1. rhombohedral CHfNZr [R3m, No. 160]: SCAN (remark: doubtful: it includes the strain energy of another functional's geometry) energy relative to the P2/m (form 1) phase -6.420 meV atom⁻¹